{"formula": "Al5TaTi6", "sg": "No. 10", "xc": "AM05", "density of states N(E) averaged over approximately EF ± 0.4 eV [states/eV per atom]": 0.852}